Simulation summary

Formula; System; Functional; Remark; Nuclear quadrupole coupling constant C_Q of ¹⁷O [MHz]
a-InGaZnO₄ cooled at a rate of 270 × 10¹² K/s; "O atom (bonded to 2 Ga and 2 Zn; 3.09 Å from the defect) at an O vacancy holding one H (charge -1; as H on metal; the missing O was bonded to 2 In and 2 Zn; nearest metals Zn at 1.7 Å, Zn at 1.9 Å, In at 2.7 Å, In at 2.7 Å and Ga at 3.2 Å)"; HSE06 on r2SCAN geometries; "such values missed their lab check; a learned potential made the glass; metals trap two of the electrons, and in HSE06 such forms are almost never as stable as charge +1; includes a lasting rearrangement of the glass"; -2.64